Computed values

MgY2Sc, (110)-cut slab, thickness ≈ 7 Å, Al substituted for the outermost Mg
functional: DFT (LDA)
work function: 3.28 eV